Simulation summary

Compound & Space group & System & Theory & Remark & Result & measured \\
\hline
cubic BaPb3 & Pm-3m, No. 221 & - & PBE+D3(BJ) & - & volume 33.5 Å³ per atom & - \\
monoclinic AgAsO2(001) surface & C2, No. 5 & 6.3-Å-thick slab & HSE06@PBE & - & electron affinity 2.53 eV & - \\
MoS2 & - & phosphorus replacing sulfur in a sheet, doped with 4.17% phosphorus & DFT-PBE & doubtful & electron affinity 5.80 eV & - \\
cubic ZnS & - & phosphorus replacing sulfur, 1-in-16 replacement & SevenNet-0 (machine-learned potential) & - & substitution energy 1.67 eV & - \\
orthorhombic ordered TiTa0.5Nb0.5O4 & Immm, No. 71 & - & DFT-PBE & - & density 6.034 g/cm³; mean distance to the nearest neighbour 2.010 Å; lattice constant a 6.032 Å; lattice constant b 6.672 Å; lattice constant c 6.804 Å; mean distance from Nb to its 6 nearest neighbours 2.042 Å & - \\
trigonal ordered Cd0.75Zn0.25S & P3m1, No. 156 & neutral cadmium vacancy (site 2 of 3), 32-atom supercell, elemental reference states & DFT-PBE & - & defect formation energy 3.91 eV & - \\
K8ZnHgP2As2 & Pm & - & DFT-PBEsol & - & mean electron mass 0.26 electron masses & - \\
monoclinic Al4GeO8(001) surface & C2/m, No. 12 & 7.6-Å-thick slab & DFT-PBE & doubtful: it includes the strain energy of another functional's geometry & surface energy 1.26 J/m² & - \\
tetragonal AuI & P4_2/ncm, No. 138 & 2D slab, 2L & rVV10 & - & mean electron mass 0.73 electron masses & - \\
BaSnO2 & P21/c & (010) surface, 16.4 Å film & HSE06@PBE & - & electron affinity 1.40 eV & - \\
CrB-type CaSi(001) surface & Cmcm, No. 63 & 7.8-Å-thick slab & DFT-PBE & - & density of states within about 0.2 eV of the Fermi level 0.502 states/eV per atom & - \\
tetragonal CoNiSi4 & P4/mmm, No. 123 & neutral nickel vacancy, simulation box of 24 atoms & RPBE & - & density of states within about 0.4 eV of the Fermi level 0.240 states/eV per atom & - \\
IrGe & Pnma & - & DFT-PBEsol & - & density of states within about 0.2 eV of the Fermi level 0.559 states/eV per atom & - \\
gamma-LiAlO2 & - & neutral interstitial aluminum, 32-atom supercell, elemental reference states & DFT-PBEsol & - & defect formation energy 4.80 eV & - \\
orthorhombic Na2ZnGeO4(110) surface & C222_1, No. 20 & 10.9-Å-thick slab & SevenNet-0 (machine-learned potential) & - & surface energy 0.43 J/m² & - \\
InGa2Al2Sb2As3 & Cm & - & DFT-PBE & doubtful: the gap is so narrow that the bands may be inverted & hole mass (harmonic mean over directions) 0.052 m_e & - \\
cubic MoTe2(001) surface & Pa-3, No. 205 & 10.1-Å-thick slab & DFT-PBE & doubtful: the cells may differ in a second way, such as a distortion that only some of them made, so their differences needn't come from the stated change & surface energy 0.29 J/m² & - \\
TaN & - & thin film exposing the (11-20) face, ~7 Å thick, outermost Ta replaced by V & DFT (LDA) & - & work function 4.43 eV & - \\
monoclinic Fe2Ni3 & C2/m, No. 12 & - & EAM (force field) & - & lowest optical phonon at the zone centre (negative if imaginary) 209.7 cm⁻¹ & - \\
rhombohedral ordered Hf0.5Zr0.5C(11-20) surface & R-3m, No. 166 & 8.3-Å-thick slab & DFT-PBE & - & mean distance to the nearest neighbour 2.255 Å; distance between the film's outermost nuclei 6.489 Å; shortest distance between two atoms 2.188 Å & - \\
MgZnSe2 & R3m & - & DFT (LDA) & - & hole mass (harmonic mean over directions) 0.267 m_e & - \\
cubic K2TaAsO6 & Fm-3m, No. 225 & - & DFT (r2SCAN) & - & energy of formation -2.17 eV per atom & - \\
cubic Na2PtH6(110) surface & Fm-3m, No. 225 & 10.2-Å-thick slab & DFT (LDA) & - & surface energy 0.35 J/m² & - \\
rhombohedral ordered In0.5Ga0.5AlO3 & R3, No. 146 & - & DFT-PBEsol & - & density 5.654 g/cm³; mean distance to the nearest neighbour 1.922 Å; lattice constant a 5.035 Å; lattice constant c 13.43 Å; mean distance from In to its 6 nearest neighbours 2.172 Å; mean distance from Ga to its 6 nearest neighbours 2.009 Å & - \\
trigonal Al3PAs2(11-20) surface & P3m1, No. 156 & 5.9-Å-thick slab & r2SCAN+D3(BJ) & - & ionization potential 5.64 eV & - \\
hexagonal NbWS2Se2 & P-6m2, No. 187 & neutral tungsten vacancy, simulation box of 24 atoms & GFN1-xTB (tight binding) & - & density of states within about 0.4 eV of the Fermi level 0.835 states/eV per atom & - \\
trigonal CdMnTe2 & P-3m1, No. 164 & - & PET-OMat-S (machine-learned potential) & - & energy of formation -0.18 eV per atom & - \\
ScInAl4N6 & Cm & Cd substituting for Al (site 2 of 2), 25% Cd & DFT-PBE & doubtful: the moment doesn't fit the electron count, so bands are partly filled on this k-mesh & calculated widest gap near the Fermi level 1.505 eV; calculated gap between filled and empty levels 0.000 eV & - \\
Sn3PtTe8 & P-3m1 & (10-10) surface, 7.4 Å film & DFT (r2SCAN) & - & density of states within about 0.2 eV of the Fermi level 0.335 states/eV per atom & - \\
Heusler MnCo2Si & Fm-3m, No. 225 & - & DFT (r2SCAN) & - & density of states within about 0.4 eV of the Fermi level 0.269 states/eV per atom; spin polarisation near the Fermi level 95.76 %; largest spin moment on one atom 3.023 μB & ordered moment 3.57 μB (Heusler, for Mn) \\
monoclinic Pd8SnPb3Ge4 & Cm, No. 8 & - & PET-OMAD-S (machine-learned potential) & - & volume 18.0 Å³ per atom & - \\
monoclinic Zn3Tl3Al2GaO12 & Cm, No. 8 & - & WC & doubtful: it includes the strain energy of another functional's geometry & energy of mixing from ZnTlGaO4 and ZnTlAlO4 in the R3m structure -2.152 meV/atom & - \\